Calculated properties

1. α-cristobalite SiO<sub>2</sub>(101) surface with 4.9 single silanol groups per nm², band of the symmetric C-H stretch of CH3 bonded to O (one mode per cell) at the reacting site after the step O-H* + Hf(MeCp)2Me(OMe) → O-Hf(MeCp)Me(OMe)* + MeCpH, 1.6 nm² supercell: PBEsol (remark: the product may have lower forms) mean length of the stretching bonds 1.106 Å
2. otherwise H-covered Si(110), band of the Si-C stretch of CH3 bonded to Si (mixed with the wag of SiH2 bonded to C and Ge; one mode per cell) at the reacting site after the step SiH3CH3(g) → SiH2CH3* + H* (at two bonded surface atoms (bare Ge and bare Ge)), 1.3 nm² cell: rev-vdW-DF2 (remark: the product may have lower forms) mean length of the stretching bonds 1.884 Å
3. otherwise H-terminated Si<sub>0.5</sub>Ge<sub>0.5</sub>(001)-(2×1), band of the Si-Ge stretch of GeH3 bonded to Si (mixed with the motion of the slab's own bonds; 2 modes per cell) at the reacting site after the step Ge2H6(g) → GeH3* + GeH3* (at the two atoms of one dimer (bare Si and bare Si)), 2.5 nm² supercell: r2SCAN+rVV10 (remark: the product may have lower forms) mean length of the stretching bonds 2.373 Å, Cartesian force constant between the bond's two atoms (along the bond) 8.6 eV/Å², share of the named motion in the band 56 %
4. aminated monoclinic HfO<sub>2</sub>(001) with 3.8 bridging NH<sub>2</sub> and 3.8 bridging OH per nm², band of the Hf-O stretch of O bonded to Hf and Mo (mixed with the antisymmetric Hf-N stretch of NH bonded to two Hf and Mo; the higher in wavenumber of 2 such; one mode per cell) at the reacting site after the step N-H* + MoO2Cl2 → N-MoO2Cl* + HCl, 1.1 nm² supercell: PBEsol (remark: the product may have lower forms) mean length of the stretching bonds 2.196 Å
5. adsorbate-free Ru(0001), band of the antisymmetric C-H stretch of CH3 bonded to Ru and Si (2 modes per cell) at the reacting site after the step SiHMe3 → SiMe3* + H*, 1.0 nm² supercell: r2SCAN+rVV10 (remark: the product may have lower forms) mean length of the stretching bonds 1.094 Å, Cartesian force constant between the bond's two atoms (along the bond) 30.3 eV/Å²
6. amorphous InGaZnO4 with 6.9 OH per nm², band of the O-H stretch of weakly hydrogen-bonded OH bonded to two Zn (one mode per cell) at the reacting site after the step O-H* + O-MoO2Cl* → (O)2MoO2* + HCl (earlier: MoO2Cl2 binds at O-H and loses Cl as HCl), 1.2 nm² cell: rev-vdW-DF2 (remark: one small patch, and a learned potential made the glass; the product may have lower forms) mean length of the stretching bonds 0.975 Å
7. β-phase Si<sub>3</sub>N<sub>4</sub> (0001) surface with areal densities of 6.0 NH<sub>2</sub>/nm² and 6.0 NH/nm², band of the antisymmetric Si-O stretch of O bonded to C and Si (mixed with the skeletal bend at Si bonded to C, N and two O; one mode per cell) at the reacting site after the step N-H* + Si(nPr)(OMe)3 → N-Si(nPr)(OMe)2* + MeOH, 1.5 nm² supercell: r2SCAN+rVV10 (remark: the product may have lower forms) mean length of the stretching bonds 1.648 Å, Cartesian force constant between the bond's two atoms (along the bond) 22.6 eV/Å², share of the named motion in the band 40 %